Computed values

compound; symmetry; system; functional; remark; result
tetragonal SrTiO3; I4/mcm; (100) surface; r²SCAN; on (100), C next to Ti, H to O and Ti; "DFT-r2SCAN reaction barrier for CH4 dissociation starting from the free molecule and clean surface 1.2 eV; r2SCAN transition-state energy for CH4 dissociation 1.20 eV"
CsKLi2Mn4As4; P4mm, No. 99; -; r²SCAN; -; E_f -0.68 eV atom⁻¹
Cs2NaLuH6; Fm-3m, No. 225; -; r²SCAN; -; average volume per atom 19.1 A^3/atom
La2AlBN4; I-4; -; HSE; -; "calculated minimum vertical gap between the valence and conduction bands 2.67 eV; calculated energy gap including spin-orbit interaction 2.42 eV; mass density 6.26 g cm⁻³; formation energy with respect to competing phases 456 meV atom⁻¹"
Sc3Zr3Ni2; Amm2, No. 38; -; r²SCAN; -; "shear modulus 32 GPa; elastic modulus (E) 86 GPa"
Sr6Mg16Zn7; Fm-3m, No. 225; -; r²SCAN; -; "mass density 3.21 g cm⁻³; crystal binding energy relative to isolated atoms 1.79 eV atom⁻¹"
CsLiCa2Tc2O10; P4/nmm, No. 129; -; r²SCAN; -; "Wulff-shape surface energy Σγ_hkl A_hkl/ΣA_hkl 0.18 J m-2; Wulff area ratio A_{hkl}/A_total for the dominant form 63 %; flatness of the minimum-surface-energy crystal shape 4.47; particle elongation (Gibbs–Wulff construction) 1; E_form (5 nm NP) -2.109 eV atom⁻¹"
LaBiSbI3; P3, No. 143; -; r2SCAN+rVV10; -; "mass density 5.00 g cm⁻³; formation energy with respect to competing phases 110 meV atom⁻¹; crystal binding energy relative to isolated atoms 3.40 eV atom⁻¹"
PbLa2ZrO7(101); Imma, No. 74; -; r²SCAN; may be polar; specific surface energy 1.05 J m-2
Mg4Ni3O8; Cmmm; -; HSE; -; "calculated minimum vertical gap between the valence and conduction bands 2.45 eV; mass density 4.66 g cm⁻³; formation energy with respect to competing phases 25 meV atom⁻¹"
AgNb2Se4; Cmcm, No. 63; -; r²SCAN; the magnetic order is undecided; "largest local moment 0.35 μ_B; saturation magnetic polarisation J_s 0.00 T; energy change from FM to the most stable non-FM ordering -22 meV per magnetic atom"
GeAs; C2/c; -; r²SCAN; -; magnetization M 0.00 μB per atom
AgAlSnSe4; I-4, No. 82; -; HSE; -; average volume per atom 27.7 A^3/atom
Ca2SbN3; C2/m, No. 12; -; r2SCAN+rVV10; -; E_f -0.74 eV atom⁻¹
NiAg27Al4; Pm-3m, No. 221; -; r²SCAN; -; "mass density 9.53 g cm⁻³; formation energy with respect to competing phases 85 meV atom⁻¹; crystal binding energy relative to isolated atoms 3.01 eV atom⁻¹; density of states at the Fermi energy 0.32 per eV per atom"
Ni7Si; P4332, No. 212; -; r²SCAN; -; E_f -0.17 eV atom⁻¹
Hf2V3Si; P63/mmc, No. 194; -; r²SCAN; -; average volume per atom 16.4 A^3/atom
Zn4In3GaAs4Te4; P1; -; r2SCAN+rVV10; -; E_f -0.42 eV atom⁻¹
LiCa3SiS3; I-43m, No. 217; -; r²SCAN; -; E_f -1.82 eV atom⁻¹
PbBi4Si5O18; Pm; -; HSE; -; calculated minimum vertical gap between the valence and conduction bands 3.36 eV
B2 RuSi(100); -; -; r²SCAN; -; work function 4.67 eV
Na14Tl; P42/mnm; (211) surface; r²SCAN; -; specific surface energy 0.24 J m-2
hexagonal ReB2(10-10); P63/mmc, No. 194; -; r²SCAN; -; specific surface energy 3.38 J m-2
Cs8TaNbAs2S6; P1, No. 1; -; HSE06+D3; -; average volume per atom 34.8 A^3/atom
BaPbHf2O6; Fm-3m, No. 225; -; DD-r2SCANH with spin-orbit coupling; -; calculated energy band gap 4.53 eV
CsPt2Zn2; I4/mmm, No. 139; -; r2SCAN+rVV10; -; magnetization M 0.00 μB per atom
Ca5Y4Ge10; Amm2, No. 38; -; r²SCAN; -; E_f -0.79 eV atom⁻¹
Zr10ON10; P1, No. 1; -; r²SCAN; -; E_f -2.00 eV atom⁻¹
RbTmZrSe4; P-1, No. 2; -; r2SCAN+rVV10; -; "mass density 4.97 g cm⁻³; formation energy with respect to competing phases -12 meV atom⁻¹"
Ca7HgO8; Fm-3m; (210) surface; r²SCAN; -; specific surface energy 1.17 J m-2
Bi3Fe5O12 garnet; -; -; r2SCAN+U; -; "mass density 7.23 g cm⁻³; formation energy with respect to competing phases 13 meV atom⁻¹"
delafossite AgInO2; R-3m, No. 166; -; r²SCAN; -; "mass density 7.17 g cm⁻³; formation energy with respect to competing phases -31 meV atom⁻¹; crystal binding energy relative to isolated atoms 3.98 eV atom⁻¹"